Simulation summary

Formula, Method, Vibrational free energy (50 K) [meV/atom], Vibrational free energy (100 K) [meV/atom], Vibrational free energy (200 K) [meV/atom], Vibrational free energy (298 K) [meV/atom], Vibrational free energy (600 K) [meV/atom], Vibrational free energy (1000 K) [meV/atom]
NZP-type RbZr2P3O12, DFT-r2SCAN, 87, 85, 75, 59, -24, -184